With PBEsol+D3, we obtain for ordered Mg1.5Zn1.5Se2O [R32] (remark: doubtful: the cell and its end members may not have kept one structure) an energy of mixing from MgZnO2 and MgZnSe2 in the P-6m2 structure of 326.4 meV/atom.